- substitutional Zn–V_Ni pair diffusion along the Σ3 (111)[11̄0] symmetric tilt grain boundary in CsCl-type NiAl: RPBE (remark: not checked against measurements; a lower path may exist) migration barrier Em, [11̄0] direction 2.26 eV, migration barrier Em, [112̄] direction 2.26 eV, lowest-direction migration energy relative to bulk -0.15 eV, migration barrier in the easiest direction minus the bulk's, plus the segregation energy -0.80 eV
- cubic HfC in Fm3̄m, hafnium vacancy hopping, diffusion of the material's own atoms: RPBE on r2SCAN geometries (remark: not checked against measurements; a lower path may be missing; activation energies built on it missed their lab check) migration barrier in all three dimensions 4.68 eV
- Ni2Al3 in P-3m1, Pd migration by the vacancy mechanism, on Ni's site, paired with a vacancy of Ni: r2SCAN (remark: not checked against measurements; the whole cell distorts, so it may depend on the cell's size; activation energies built on it missed their lab check) migration barrier within the (001) plane 2.63 eV, Em (3D), upper bound 2.71 eV, highest transition-state energy among the impurity hops, referenced to the ground-state impurity–vacancy complex 2.54 eV
- RhAl in Pm-3m, Bi migration by the vacancy mechanism, on Al's site, paired with a vacancy of Al: PBEsol on r2SCAN geometries (remark: not checked against measurements; an upper bound; activation energies built on it missed their lab check) migration barrier in all three dimensions 2.21 eV, highest transition-state energy among the impurity hops, referenced to the ground-state impurity–vacancy complex 1.70 eV
- diffusion of the pair of substitutional Si and a vacancy on Ti sites along the Σ5 (310)[001] symmetric tilt grain boundary in rock-salt TiN: r2SCAN (remark: not checked against measurements) migration barrier Em, [001] direction 3.19 eV, migration barrier Em, [13̄0] direction 3.10 eV, lowest-direction migration energy relative to bulk -0.61 eV, migration barrier in the easiest direction minus the bulk's, plus the segregation energy -1.84 eV
- tetragonal Nb₄N₃ in I4/mmm, diffusion of interstitial gallium: optB86b-vdW on r2SCAN geometries (remark: not checked against measurements) migration barrier within the (001) plane 3.67 eV, Em (3D), upper bound 4.80 eV, solution energy at the highest saddle point, relative to bulk Ga 7.25 eV
- tetragonal IrO₂ in P4₂/mnm, vacancy-mediated migration of lanthanum, on the Ir sublattice, in a pair with one Ir vacancy: RPBE on r2SCAN geometries (remark: not checked against measurements; a structure wasn't relaxed in its final electronic state; activation energies built on it missed their lab check) activation energy for migration in the [001] direction 4.20 eV, Em (3D), upper bound 4.24 eV, highest transition-state energy among the impurity hops, referenced to the ground-state impurity–vacancy complex 2.17 eV
- adatom of tungsten on the C11b-phase WSi₂(103) surface terminated by both Si and W atoms, ideal bulk termination: RPBE (remark: the same calculation in r2SCAN missed its lab check on pure metals' adatoms; its lowest form is W on Si's site plus Si adatom; this ideal face wouldn't be stable in equilibrium) hopping barrier along [010] 0.49 eV, migration energy in the [010] direction referenced to the lowest metastable state on the path 0.30 eV, transition state energy ETS along [010] with the unreconstructed defect as the energy zero 0.16 eV